Task: estimate the PBEsol result for orthorhombic WNb<sub>2</sub>Si<sub>6</sub> in C222, orthorhombic.
Answer: formation energy from the elements -0.57 eV atom⁻¹

Task: estimate the r2SCAN+D3(BJ) result for monoclinic Bi<sub>2</sub>Sb<sub>4</sub>SeTe<sub>8</sub> in Cm, monoclinic.
Answer: reciprocal of the direction-averaged inverse hole effective mass 0.182 m0

Q: What does PBEsol+DMFT give for Sb<sub>Sn</sub> in trigonal Sn<sub>2</sub>V<sub>2</sub>NbS<sub>10</sub> in P-3m1, trigonal (1 in every 6 substituted)?
A: The largest long-lived d-shell local moment in the paramagnetic state is 0.989 μB and the maximum instantaneous local moment of a d shell is 1.962 μB.

Task: estimate the TPSS result for orthorhombic MoTiGe<sub>4</sub> in Pmn2<sub>1</sub>, orthorhombic.
Answer: reflectance (589 nm) 50.22 %, index of refraction n for 589 nm light 4.719, Im(ñ) at 589 nm 2.284, index of refraction n for 193 nm light 1.489 and Im(ñ) at 193 nm 3.186

Task: estimate the v2-sregTM result for the (010) monoclinic FeAsTe surface in P2<sub>1</sub>/c, monoclinic (slab thickness = 6.0 Å).
Answer: CBM depth below vacuum 4.93 eV

Q: What does HSE06 give for Al<sub>Sn</sub> (6-fold site) in orthorhombic Sn<sub>2</sub>Co<sub>2</sub>Cu in Pmma, orthorhombic (with 12.5% aluminum)?
A: The mean density of states in a window of roughly ±0.4 eV centred on E<sub>F</sub> is 0.205 states/eV per atom, the spin polarization near E<sub>F</sub> is 14.73 %, the net magnetic moment of the simulation cell (spin only) is 9.65 μB and the largest atomic spin magnetic moment is 1.618 μB.

Q: What does rev-vdW-DF2 give for monoclinic ordered Sn<sub>0.375</sub>Ge<sub>0.625</sub>Se in Cm, monoclinic?
A: The volume is 25.0 Å³ per atom.

Task: estimate the r2SCAN result for monoclinic GaAl<sub>3</sub>InP<sub>3</sub>As<sub>2</sub> in Cm, monoclinic.
Answer: formation energy from the elements -0.58 eV atom⁻¹

Task: estimate the OFR2 result for monoclinic Nb<sub>6</sub>Ta<sub>2</sub>AsP<sub>7</sub> in Pm, monoclinic.
Answer: computed electronic gap between occupied and empty levels 0.000 eV

Q: What does HSE06 give for the (100) tetragonal PdCs<sub>2</sub>I<sub>2</sub>Cl<sub>4</sub> surface in I4/mmm, tetragonal (slab thickness = 16.1 Å)?
A: The computed minimum direct band gap is 2.011 eV.

Q: What does PBEsol give for orthorhombic titanium digermanide in Pnma, orthorhombic?
A: The reflectance (589 nm) is 54.87 %, the index of refraction n for 589 nm light is 4.133, the Im(ñ) at 589 nm is 3.207, the index of refraction n for 193 nm light is 1.145 and the Im(ñ) at 193 nm is 3.077.

Q: What does PET-OMat-S (machine-learned potential) give for WMo2Cr in P4mm?
A: The bulk modulus B<sub>0</sub> is 252 GPa.

Task: estimate the HSE06 result for the (100) tetragonal FeCuCa<sub>2</sub>O<sub>3</sub>Se surface in P4/nmm, tetragonal (slab thickness = 9.5 Å).
Answer: magnetic moment 0.62 μB/atom

Q: What does HISS give for tetragonal Zr<sub>4</sub>HfC<sub>4</sub>N in I4/mmm, tetragonal?
A: The computed band gap E<sub>g</sub> is 0.00 eV.

Q: What does HSE06 give for the (001) monoclinic MoW<sub>4</sub>Ta surface in P2<sub>1</sub>/m, monoclinic (slab thickness = 15.5 Å)?
A: The workfunction is 3.85 eV.

Task: estimate the HSE06 result for Pb substituting for Sc in ScGa2AlN4 in Pm (1 in 4).
Answer: computed widest band gap in the vicinity of the Fermi level 1.798 eV, computed electronic gap between occupied and empty levels 0.791 eV, net magnetic moment of the simulation cell (spin only) 0.988 μB and largest atomic spin magnetic moment 0.210 μB

Task: estimate the r2SCAN result for neutral V<sub>Al</sub> in trigonal Al<sub>3</sub>AuY<sub>3</sub>Si<sub>2</sub> in P31m, trigonal (54-atom supercell, elemental reference states).
Answer: formation energy 0.68 eV

Q: What does HSE06 give for Cr<sub>W</sub> in orthorhombic WHfSi in Pnma, orthorhombic (1 in every 8 substituted)?
A: The substitutional energy is 1.12 eV.

Q: What does HSE06 give for orthorhombic AuRbS<sub>2</sub> in Cmcm, orthorhombic?
A: The volume is 35.0 Å³ per atom.

Task: estimate the r2SCAN result for the (001) surface of wilkmanite (Ni3Se4) in C2/m (10.5 Å film).
Answer: surface energy per unit area 0.92 J m⁻²

Task: estimate the HSE06 result for the (11-20) rhombohedral strontium uranate surface (slab thickness = 5.8 Å).
Answer: ionization potential (IP) 5.42 eV

Q: What does r2SCAN give for a neutral Mg vacancy in RbKMg2Bi2 in P4mm (24-atom cell, from the pure elements)?
A: The formation energy is 2.27 eV.

Q: What does HSE06 give for the (110) B2 IrSc surface in Pm-3m, cubic (slab thickness = 13.5 Å)?
A: The computed band gap E<sub>g</sub> is 0.00 eV.

Q: What does r2SCAN give for Ga<sub>Sn</sub> in monoclinic Sn<sub>2</sub>Be<sub>2</sub>P<sub>3</sub>As in C2, monoclinic (1 in every 8 substituted)?
A: The substitutional energy is -0.02 eV.

Q: What does LDA give for I<sub>Cl</sub> in monoclinic Cs<sub>4</sub>HClBr<sub>2</sub> in P2/m, monoclinic (1 in every 4 substituted) (remark: doubtful: it includes the strain energy of another functional's geometry)?
A: The substitutional energy is 0.92 eV.

Q: What does WC give for monoclinic Mo<sub>3</sub>Ti<sub>2</sub> in C2/m, monoclinic (remark: doubtful: it includes the strain energy of another functional's geometry)?
A: The formation energy from the elements is -0.09 eV atom⁻¹.

Task: estimate the r2SCAN result for a neutral Al vacancy (next to 8 Ag and 4 Al) in Ag4CuAl3 in P2/m (32-atom cell, from the pure elements).
Answer: formation energy 0.38 eV

Q: What does TM give for tetragonal SnGa<sub>3</sub>Ir<sub>4</sub>Ca<sub>2</sub> in P-4m2, tetragonal?
A: The mean density of states in a window of roughly ±0.4 eV centred on E<sub>F</sub> is 0.421 states/eV per atom.

Q: What does PBEsol give for rhombohedral Bi<sub>2</sub>LiK<sub>2</sub>RbCs<sub>2</sub> in R3m, rhombohedral?
A: The bulk modulus B<sub>0</sub> is 11 GPa.

Q: What does r2SCAN give for Mn<sub>Ti</sub> (11-fold site) in trigonal Ti<sub>6</sub>GeSi<sub>2</sub> in P31m, trigonal (1 in every 18 substituted)?
A: The mean density of states in a window of roughly ±0.4 eV centred on E<sub>F</sub> is 0.644 states/eV per atom, the spin polarization near E<sub>F</sub> is 10.14 %, the net magnetic moment of the simulation cell (spin only) is 1.843 μB and the largest atomic spin magnetic moment is 3.606 μB.

Task: estimate the HSE06 result for orthorhombic magnesium orthogermanate in Pbam, orthorhombic.
Answer: a 5.060 Å, cell length b 9.233 Å, cell length c 2.897 Å, volumetric mass density 4.545 g/cm^3, mean nearest-neighbour distance 1.930 Å and shortest interatomic distance 1.878 Å
In experiments on Mg2GeO4 (olivine, Pnma), the density is 4.029 g/cm³ (single crystal, 298 K).

Task: estimate the HSE06 result for the (110) tetragonal ordered InP<sub>0.5</sub>Sb<sub>0.5</sub> surface in I-42d, tetragonal (slab thickness = 8.8 Å).
Answer: computed band gap E<sub>g</sub> 1.61 eV